First-principles data

At the PBEsol+SOC level, Al2Co2Y (I4/mmm) shows a calculated band gap of 0.00 eV.
According to HSEsol, LaTiO3 (Imma) (on the lattice of LaGaO3) has a density of electronic states g(E) within roughly 0.2 eV on either side of the Fermi level of 0.317 states/eV per atom.
When Bi2O3 (phase not stated) is measured, the band gap is 2.8 eV (n-type electrode). According to DSH, Bi2O3 (P31c) (-2.4% biaxial strain in the (0001) plane) has a calculated band gap of 2.56 eV.
At the PET-MAD-S 1.6 (machine-learned potential) level, PdPt4LiSb (P4/mmm) shows a lowest Γ-point phonon frequency excluding acoustic modes (imaginary reported as negative) of 62.86 cm-1.
At the GGA-PBEsol level, Cu2GeS2Te (Imm2) shows a bulk elastic modulus of 75 GPa.
According to HSE, AgGaSe2O8 (C2/m) (+1.2% uniaxial strain along [001]) has an average electron effective mass of 0.42 m_e.
At the GGA-PBEsol level, Li3CuI4 (Amm2) (remark: without LO-TO splitting) shows a maximum zone-center phonon frequency (no LO-TO splitting) of 342 cm-1.
According to WC, K2LiBi (Cmcm) has a volume per atom of 36.7 Å³/atom.
At the MVS level, CrN (I4/mmm) (+1% biaxial strain in the (110) plane) shows a magnetic moment of 0.00 μB/atom.
According to PET-MAD-S 1.6 (machine-learned potential), K2SnI6 (Fm-3m) (remark: without LO-TO splitting) has a maximum zone-center phonon frequency (no LO-TO splitting) of 162 cm-1.
According to vdW-DF-cx, thortveitite-type Y2Si2O7 (at 3 GPa) has an average electron effective mass of 0.53 m_e.
According to vdW-DF-cx, β-Mo2N (+2.4% uniaxial strain along [110]) has a density of electronic states g(E) within roughly 0.2 eV on either side of the Fermi level of 0.705 states/eV per atom.